Simulation summary

CaOF (C2/m), (001) biaxial strain, ε∥ = +3.6%, ε⊥ = 0
functional: PBEsol+D3(BJ)-ATM
remark: doubtful
mh* (harmonic average over directions): 7.015 m_e